First-principles data

SevenNet-l3i5 (machine-learned potential) run on trigonal MgCd4Hg3S8 (P3m1), neutral V_Cd (site 2 of 4), 48-atom cell, from the pure elements finished: formation energy E_f = 2.95 eV
LAK run on tetragonal NbMoN (P4/nmm), neutral V_Mo, 24-atom cell, from the pure elements (remark: doubtful: it includes the strain energy of another functional's geometry) finished: formation energy E_f = 2.75 eV